Formula & Space group & System & Theory & Remark & Result \\
\hline
interstitial H at the (011) twin boundary of C54-TiSi2 & - & 3.53 solute atoms per nm², with a the shortest axis and c the longest & DFT-r2SCAN & - & shortest H-Ti distance 1.83 Å; shortest H-Si distance 1.92 Å; Bader charge of the H solute -0.52 e; expansion normal to the boundary, relative to the clean one 0.01 Å \\
ZB AlN containing 29.2% scandium (cation basis) & - & stress-free, one quasi-random Al34Sc14N48 cell & HSE06 on r2SCAN+rVV10 geometries & not checked against measurements & highest filled level relative to the wurtzite phase's (aligned at the anions) -0.15 eV; lowest empty level relative to the wurtzite phase's (aligned at the anions) -0.70 eV \\
amorphous Si3N4 with surface densities of 4.3 NH2 and 4.3 NH per nm² & - & reaction N-H* + HfCl4 → N-HfCl3* + HCl at a full inhibitor layer of trichloro(propyl)silane (bound by Si(nPr)Cl3 + H* → SiC3H7Cl2* + HCl; 2.6 per nm²), less one molecule per cell,, 1.16 nm² cell, gas at 10 Pa & transition-state theory on ωB97M-V//r2SCAN+rVV10 & not checked against measurements; an unconfirmed saddle; its edge-sharing tetrahedra may be unusually reactive; one patch of a glass that a learned potential made; the slab has a lower form; with estimated vibrations & log10 of the rate constant of the reaction from the adsorbed state in s⁻¹ (250 °C) -0.4 \\
intermediate in the gas-phase ligand-exchange reaction IrCl(CO)3 + BH3 → IrH(CO)3 + BH2Cl & - & singlet, with both the old and the new bonds & ωB97M-V//ωB97X-D3(BJ) & not checked against measurements & enthalpy at 298 K relative to the separated reactants -80.9 kJ/mol \\
Rh + Cd system (two neutral atoms in free space) & - & lowest electronic state found, head-on collision, by centre-of-mass energy & scalar-relativistic Hartree-Fock & not checked against measurements & distance of closest approach (at 1 eV) 2.323 Å; distance of closest approach (at 3 eV) 2.087 Å; distance of closest approach (at 10 eV) 1.796 Å; distance of closest approach (at 30 eV) 1.513 Å; distance of closest approach (at 100 eV) 1.206 Å; distance of closest approach (at 300 eV) 0.943 Å \\
diamond cubic Si & Fd-3m & defect pair of a Zn substitutional and H at an interstitial site, charge 0, spin 1/2, about C1 symmetry, nucleus: Si with 4 Si at 2.36 to 2.37 Å, 6.01 Å from the atom with the most spin & DD-PBE0 on HSE06 geometries & probably depends on the cell's size & net spin on the atom (in its Voronoi cell) 0.030 electrons \\
layer of atomic O on the Ni/Si-terminated NiSi(111) surface & - & axes b < a < c, 10.4 O atoms/nm² & rev-vdW-DF2 & this method missed its lab check on pure metals; the layer reconstructs the surface, and other reconstructions may be lower & mean adsorption energy per O atom (O taken from gaseous H2O minus H2, negative if exothermic) -1.22 eV \\
the reaction CCHCHC(O)CHC* → CHCHC* + CCHCO* on Ru(10-15) & - & - & RPBE//rev-vdW-DF2 & not checked against measurements & reaction energy (each species adsorbed separately) -0.52 eV \\
N dangling bond bonded to two Ga and one Al, close to the interface of Si3N4 on polar Al0.25Ga0.75N faces & - & 0.9 Å into the Al0.25Ga0.75N from interface 2, the N face, (000-1), of Al0.25Ga0.75N against Si3N4, total charge 0, reaction: N• + H2 → N-H + H & HISS & one path at one site in one model; the released atom ends up bonded, not free; an end point may not be fully relaxed; more than one step, with one saddle converged; the path dips below its end; not checked against measurements & reverse barrier 0.91 eV \\
gas-phase dissociation InMe(OAc)⁻ → InMe⁻ + OAc & - & - & ωB97M-V//ωB97X-D3(BJ) & not checked against measurements & dissociation energy at 0 K 4.64 eV \\
Ca + Sr system (two neutral atoms in free space) & - & lowest electronic state found, relative to the separate atoms & scalar-relativistic CCSD(T) & not checked against measurements & interaction energy (4 Å apart) -0.010 eV \\
O monovacancy close to the am-Al2O3/beta-Ga2O3(-201) heterointerface & - & 6.0 Å into the β-Ga2O3 from interface 1, total charge 0, reaction: the O vacancy + H2 → 2 H on its cations & r2SCAN+rVV10 & one path at one site in one model; not checked against measurements & reverse barrier 1.94 eV \\
non-crystalline In–Ga–Zn oxide with [In]:[Ga]:[Zn] = 1:3:2 & - & O atom (bonded to 1 In, 1 Ga and 2 Zn; 2.18 Å from the defect) at interstitial H (charge -1; as a hydroxyl; nearest metals Zn at 2.4 Å, Zn at 2.5 Å, Zn at 2.8 Å, In at 2.9 Å and Ga at 2.9 Å) & LAK on r2SCAN geometries & such values missed their lab check; a learned potential made the glass; metals trap two of the electrons, and in HSE06 such forms are almost never as stable as charge +1 & quadrupole coupling C_Q of ¹⁷O 4.57 MHz \\
gas-phase reaction Li(dmap) + H2O → Li(OH) + Hdmap & - & dmap: 1-dimethylamino-2-propoxo & PBE0-D3(BJ) & not checked against measurements; the saddle lies below the separated products; the reactants first form a complex; the barrier from the reactants' complex may be much higher & activation enthalpy at 298 K (one step, from separated reactants) -91.5 kJ/mol; activation entropy at 298 K and 1 bar (one step, from separated reactants) -153 J/(mol K) \\
thermal ALD of Ni2Si on Ni-terminated δ-Ni2Si(100) (axes b < a < c) from Ni(CO)4, then Si2Cl6, then H2 & - & doses: 10 Pa for 2 s then 100 Pa for 10 s then 100 Pa for 10 s, with 5 s purges & a mean-field microkinetic model on r2SCAN+rVV10//rev-vdW-DF2 (worse than guessing on published processes) & this model missed its lab check; growth from the precursor alone may be false; the model has no sink for the precursor's carbon, so any that stays limits growth; unlimited, CVD-like growth from an endless supply of gas, off the film's composition, with solid C favoured & net Ni growth per cycle (400 °C) 160000 atoms/nm²; net Si growth per cycle (400 °C) 2.2 atoms/nm² \\
a (001) superlattice of perovskite SrTiO3 and BaZrO3 & - & 3 and 1 cation planes in turn, stress-free, space group Pc, pseudocubic axes a ≤ b, single domain at 0 K and fixed strain & DFT (LDA) & the same calculation in r2SCAN+rVV10 missed its lab check; the cell is polar, so this may be a frozen ferroelectric's response; omits the quantum motion that keeps real SrTiO3 non-polar & lowest principal static permittivity 52.0; middle principal static permittivity 78.9; highest principal static permittivity 82.0 \\